With DFT (r2SCAN), we obtain for a (311) slab of L12 AgPt3 (3.6-Å-thick slab) a surface energy γ of 1.73 J m⁻².